compound	symmetry	functional	volume [Å³/atom]
ZnTi2SnO6	P-3	DFT-r2SCAN	13.2